Simulation summary

At the hybrid DFT (HSE06) level, a neutral Cu vacancy in AgCuNiSn in P21/m (32-atom cell) shows a density of states within about 0.4 eV of the Fermi energy of 0.277 states/eV per atom.
According to DFT (r2SCAN), Au substituting for Pd (site 1 of 5) in MgHf3Pd12 in P4/mmm (1 in 24) (remark: doubtful) has a density of states within about 0.4 eV of the Fermi energy of 0.265 states/eV per atom.